Computed values

Crystal  Space group  System  Theory  Remark  Result
zinc-blende Ge0.5Si0.5  F-43m  Se(Ge), ordered structure, +2 charge state, electron-phonon scattering neglected  HSE06 (partly with r²SCAN force constants) + T-matrix and Boltzmann transport  the same calculation in r2SCAN missed its lab check on dopants that give free carriers; from a small supercell, whose images affect the defect strongly; the real, disordered material conducts heat much less well  threshold defect concentration (lowering the lattice thermal conductivity at 300 K by 10%) 3.1e+19 cm⁻³; threshold defect concentration (lowering the lattice thermal conductivity at 300 K by 50%) 4e+20 cm⁻³
(0001) GaN capped with Al2SiO5  -  Al atom (bonded to 4 O at 1.70 to 1.82 Å; 3.0 Å into the amorphous Al2SiO5 from the interface at the Ga face (0001) of GaN) in a stack  r²SCAN ΔSCF on HSE06 geometries  atoms' shifts narrowly missed their lab check; one small model of the interface; the frozen core made Al's shifts 12% off in test molecules  core-level Al 2p binding-energy shift (relative to the mean line inside the amorphous Al2SiO5) -1.18 eV
gas-phase reaction Al(N(CH3)2)F2 → AlHF2 + CH3NCH2  -  -  CCSD(T)//PBE0-D3(BJ)  not checked against measurements  reaction enthalpy at 298 K 173.6 kJ/mol
amorphous gallium zinc oxide (1:5 Ga:Zn) with one O replaced by F  -  O site, originally CN = 4 with r(O–Zn) = 1.82, 2.05, 2.12, 2.18 Å  DFT-HSE06  a learned potential made the glass; not checked against measurements; one site in one model  reaction energy of filling the O vacancy (negative if favourable) (from ½F2, charge 0 when empty and +1 when filled, Fermi level at the conduction band minimum) -3.82 eV; reaction energy of filling the O vacancy (negative if favourable) (from ½F2, charge +2 when empty and +1 when filled, Fermi level at the conduction band minimum) -4.33 eV
Td-TaIrTe4  -  structure optimized with r2SCAN, axes chosen so that c > b > a  r²SCAN+SOC + Boltzmann transport with a constant relaxation time  the same calculation in r2SCAN missed its lab check on Hall coefficients for a constant mean free path; without dispersion, so weakly bound layers or chains may lie too far apart; its Fermi surface is small, so slight doping could change this greatly; a component's sign depends on the scattering that is assumed; so anisotropic that a polycrystal's value can lie far from the mean; numerically unsure, as it hardly conducts in one direction  ordinary weak-field Hall coefficient at 295 K (negative if electron-like) (field along a) 758 ×10⁻¹⁰ m³/C; ordinary weak-field Hall coefficient at 295 K (negative if electron-like) (field along b) 168 ×10⁻¹⁰ m³/C; ordinary weak-field Hall coefficient at 295 K (negative if electron-like) (field along c) -67.7 ×10⁻¹⁰ m³/C; ordinary weak-field Hall coefficient at 295 K (negative if electron-like) (averaged over directions) 286 ×10⁻¹⁰ m³/C
B4 ZnO  -  (Zn(i) + N(O)) complex, charge +1, atom: O with 5 Zn at 2.01 to 2.32 Å, 2.3 Å from the defect  r²SCAN ΔSCF  such values missed their lab check  core-level O 1s binding-energy shift (relative to the perfect crystal) 0.57 eV; initial-state part of the O 1s shift (relative to the perfect crystal) 0.78 eV; final-state (screening) part of the O 1s shift (relative to the perfect crystal) -0.21 eV
elementary step SiBr* + * → Br* + Si* on Mo(110) with 14.3 Si/nm² pre-adsorbed  -  surface cell area 1.12 nm²  RPBE//rev-vdW-DF2  the surface itself rearranges; a lower path, on which other bonds change too, may exist  activation barrier from the adsorbed reactant 0.93 eV
C dangling bond with three Si back bonds near the interface of SiO2 on 4H-SiC{0001} polar faces  -  0.8 Å into the 4H-SiC from interface 2, the C face, (000-1), of 4H-SiC against SiO2, total charge 0, reaction: C• + HF → C-F + H  r²SCAN+rVV10  one path at one site in one model; not checked against measurements  forward barrier 2.67 eV; reverse barrier 0.73 eV; reaction energy (final less initial state) 1.95 eV
amorphous multicomponent oxide with In, Ga and Zn cations in a mole ratio of 5:1:6  -  In atom (with a share of the trapped electrons; neighbours O at 2.07, 2.11, 2.16 and 2.29 Å; nearest metal Zn at 2.69 Å; 2.02 Å from the defect) at an O vacancy (charge 0; the missing O was bonded to 2 In and 2 Zn; nearest metals Zn at 1.7 Å, In at 1.8 Å, In at 2.0 Å, Zn at 2.4 Å and Zn at 3.1 Å)  DFT-r2SCAN  a learned potential made the glass  gain of s electrons in the atom's sphere (relative to the same atom without the defect) 0.06
α-quartz SiO2  -  Pt(i), spin-polarized, total moment 1 μB at charge state -1 and 0 μB at charge state -2, not the lowest-energy structure but a metastable one at charge state -2  DFT-HSE06  one charge is never the lowest (negative U)  transition level above valence band (-1/-2) 6.15 eV; transition level below conduction band (-1/-2) 1.67 eV
Ta impurity in the coherent twin boundary (Σ3 [1-10](111) symmetric tilt) of FCC Cu  -  substitutional at Cu site, 1.51 solute atoms/nm²  LAK + Landauer transport  the same calculation in r2SCAN missed its lab check on pure metals' clean boundaries; the solute hardly binds there; the solute's site lies off the boundary plane; may not be converged  specific resistance added to the clean boundary's 0.368 fΩ m²; specific resistance 0.394 fΩ m²; mean electron reflection probability 30.5 %; Landauer conductance per area 0.7750 ×10¹⁵ S/m²
β-Si3N4  -  Ti(i), total magnetic moment 3 μB for q = +1 and 2 μB for q = 0  DFT-HSE06  one charge is never the lowest (negative U); the carrier changes its orbital on the way; from an extrapolated curve; such barriers missed their lab check, and real ones can be far lower  classical capture barrier from the configuration-coordinate curves (electron capture at charge +1) 0.02 eV
isolated neutral Ge–Pt diatomic system  -  lowest state found, E_int/Vnn, with Vnn the nuclear repulsion energy  scalar-relativistic r²SCAN  not checked against measurements  screening function (0.8 Å apart) 0.0113; screening function (0.9 Å apart) 0.00779
CoCp2 adsorbed on bare Ru(0001)  -  undissociated, 0.99 molecules/nm²  r²SCAN+rVV10  -  deformation energy of the surface 0.12 eV; deformation energy of the adsorbate 0.49 eV; interaction energy of the deformed adsorbate and surface -2.52 eV; nonlocal dispersion term of the adsorption energy -0.78 eV
N2 adsorbed on the W(110) surface  -  -  rev-vdW-DF2  -  zero-point energy change on adsorption 0.02 eV; net Bader charge on the adsorbate -1.55 e; work function change on adsorption (one adsorbate per 1.14 nm²) 0.03 eV; highest harmonic wavenumber of the adsorbate 1058 cm-1
NiAl  Pm-3m  uniaxial strain ⊥ (100), zero transverse strain  DFT-r2SCAN  run without spin, though a magnetic state lies lower at the highest stress  strain energy (at 1.2% tensile strain) 1.2 meV/atom; strain energy (at 3% tensile strain) 7.0 meV/atom; strain energy (at 6% tensile strain) 26.1 meV/atom; strain energy (at 9% tensile strain) 55.1 meV/atom; strain energy (at 12% tensile strain) 91.9 meV/atom; strain energy (at 15% tensile strain) 135.4 meV/atom